First-principles data

## zircon-type ScVO₄ [I4₁/amd], biaxially strained by +3% in the (001) plane
PBEsol results
E_strain: 15.81 meV/atom
average in-plane stress (tensile positive): 6.927 GPa

## SC16 GaAs [Pa-3], +2.4% biaxial strain in the (001) plane, other dimensions held
PBEsol results
E_strain: 11.31 meV/atom
average in-plane stress (tensile positive): 3.456 GPa

## orthorhombic HfNiGe₂ [Pmn2₁], biaxially strained by -1.5% in the (100) plane
PET-OMAD-S (machine-learned potential) results
E_strain: 2.987 meV/atom
average in-plane stress (tensile positive): -2.196 GPa

## monoclinic PbTiAs₂O₈ [C2/m], biaxially strained by +4.5% in the (010) plane
r²SCAN results
E_strain: 15.38 meV/atom
average in-plane stress (tensile positive): 4.001 GPa

## orthorhombic Mg₃P₂O₈ [Cmce], biaxially strained by -2% in the (001) plane
PET-MAD-S 1.6 (machine-learned potential) results
E_strain: 6.504 meV/atom
average in-plane stress (tensile positive): -5.574 GPa

## Sc3InN4 [Pm-3m], +2% biaxial strain in the (001) plane
PBEsol results
E_strain: 10.69 meV/atom
average in-plane stress (tensile positive): 7.265 GPa

## tetragonal CdSn₄Se₅ [I4/m], biaxially strained by -1.5% in the (001) plane
r²SCAN results
remark: doubtful: the cells may differ in a second way, such as a distortion that only some of them made, so their differences needn't come from the stated change
E_strain: 3.543 meV/atom
average in-plane stress (tensile positive): -2.108 GPa

## rhombohedral La₂Te₂S [R3̄m], biaxially strained by +3% in the (0001) plane
MACE-MPA-0+D3(BJ) (machine-learned potential) results
E_strain: 6.124 meV/atom
average in-plane stress (tensile positive): 0.863 GPa

## YFeB [P4/nmm], +2% biaxial strain in the (001) plane
MACE-MPA-0 (machine-learned potential) results
E_strain: 5.518 meV/atom
average in-plane stress (tensile positive): 2.801 GPa

## tetragonal Sb₂InSn [P4/mmm], biaxially strained by -2% in the (001) plane
r²SCAN results
remark: doubtful
E_strain: 11.32 meV/atom

## Be2BO3H [R-3c], -3% biaxial strain in the (0001) plane
PET-OMat-S+D3(BJ) (machine-learned potential) results
E_strain: 24.17 meV/atom
average in-plane stress (tensile positive): -13.67 GPa

## orthorhombic ordered SnS₀.₇₅Te₀.₂₅ [Amm2], biaxially strained by +0.8% in the (100) plane
SevenNet-0 (machine-learned potential) results
E_strain: 0.617 meV/atom
average in-plane stress (tensile positive): 0.432 GPa

## orthorhombic Ni₃Fe [Pmmn], biaxially strained by -1% in the (001) plane
EAM (force field) results
E_strain: 1.689 meV/atom
average in-plane stress (tensile positive): -2.463 GPa

## Ta7W [Cmmm], -1% uniaxial strain along [100]
EAM (force field) results
E_strain: 0.826 meV/atom
axial stress under uniaxial loading (tensile positive): -1.482 GPa

## trigonal In₃Al₃P₄As₂ [P3m1], biaxially strained by +2% in the (0001) plane
GFN1-xTB (tight binding) results
E_strain: 6.466 meV/atom
average in-plane stress (tensile positive): 2.204 GPa

## hexagonal SrHOF [P6₃mc], +3% shear, axes [11̄00] and [112̄0]
PBEsol results
E_strain: 0.717 meV/atom
shear component of the stress tensor: 0.581 GPa

## chalcopyrite CuGaS2 [I-42d], -3.6% biaxial strain in the (110) plane, other dimensions held
PET-OMAD-S (machine-learned potential) results
E_strain: 31.24 meV/atom
average in-plane stress (tensile positive): -8.251 GPa

## scheelite SrWO₄ [I4₁/a], +3% [110] uniaxial strain, lateral dimensions fixed
PET-OMat-S (machine-learned potential) results
E_strain: 4.458 meV/atom
axial stress under uniaxial loading (tensile positive): 2.916 GPa

## W18O49 [P2/m], +1.5% biaxial strain in the (001) plane, other dimensions held
PET-MAD-S 1.6 (machine-learned potential) results
E_strain: 8.873 meV/atom
average in-plane stress (tensile positive): 6.998 GPa

## Ru2NiAl [Fm-3m], +0.5% biaxial strain in the (001) plane
PET-OMat-S (machine-learned potential) results
E_strain: 0.304 meV/atom
average in-plane stress (tensile positive): 0.738 GPa

## chalcopyrite AgGaS2 [I-42d], +3% uniaxial strain along [100]
WC results
E_strain: 2.412 meV/atom
axial stress under uniaxial loading (tensile positive): 1.218 GPa

## monoclinic NaTiSe₄ [P2₁/c], biaxially strained by +3% in the (010) plane
r²SCAN results
E_strain: 7.385 meV/atom
average in-plane stress (tensile positive): 1.531 GPa

## tetragonal In₇P₅As₂ [I4̄m2], biaxially strained by +4.5% in the (100) plane
PET-OMAD-S (machine-learned potential) results
E_strain: 37.19 meV/atom
average in-plane stress (tensile positive): 4.798 GPa

## monoclinic Ni₂AgCu₅ [C2/m], biaxially strained by +1% in the (010) plane
PBEsol results
remark: doubtful
E_strain: 1.958 meV/atom

## tetragonal ordered In₀.₂Ga₀.₄Al₀.₄P [I4̄m2], biaxially strained by -3% in the (001) plane
PBEsol results
E_strain: 15.78 meV/atom
average in-plane stress (tensile positive): -4.051 GPa

## monoclinic TlFeSe₂ [C2/m], -2% uniaxial strain parallel to [010]
HSE03 results
remark: not the ground state; doubtful
E_strain: 2.649 meV/atom
axial stress under uniaxial loading (tensile positive): -1.568 GPa

## rhombohedral CsInI₃ [R3̄], biaxially strained by +0.75% in the (0001) plane
r²SCAN results
E_strain: 0.380 meV/atom
average in-plane stress (tensile positive): 0.185 GPa

## monoclinic RbUO₃Cl [P2₁/m], +3% [100] uniaxial strain, lateral dimensions fixed
PBEsol results
E_strain: 2.739 meV/atom
axial stress under uniaxial loading (tensile positive): 1.350 GPa

## Ag4WO5 [I4/m], +2% biaxial strain in the (001) plane, other dimensions held
PBEsol results
E_strain: 3.590 meV/atom
average in-plane stress (tensile positive): 2.379 GPa

## trigonal Ir₇RhNi₂ [P3m1], -1.5% uniaxial strain parallel to [0001]
MACE-MPA-0 (machine-learned potential) results
E_strain: 3.350 meV/atom
axial stress under uniaxial loading (tensile positive): -5.215 GPa

## trigonal V₂TiSi₂C₅ [P3m1], biaxially strained by +0.5% in the (0001) plane
PET-MAD-S 1.6 (machine-learned potential) results
E_strain: 0.665 meV/atom
average in-plane stress (tensile positive): 1.853 GPa

## orthorhombic FeB₄, biaxially strained by -3% in the (001) plane
PET-OMat-S (machine-learned potential) results
E_strain: 27.46 meV/atom
average in-plane stress (tensile positive): -22.10 GPa